DFT results

crystal, theory, remark, result
"Si, doped with 10^19.1 cm⁻³ B, grown at 700 °C with 10^−2.5 bar of hydrogen, annealed at 400 °C", VASP (PBEsol with hybrid band edges), an upper limit, log10 of the compensating charge per cm³ 12
−2%-strained Ga₃InSb₄, "VASP (HSE06, coarse mesh)", -, radiative coefficient B 1.08 10⁻¹⁰ cm³/s; log10 of the direct hole Auger coefficient Cp -27.16 cm⁶/s; height of the lowest X or L valley 0.239 eV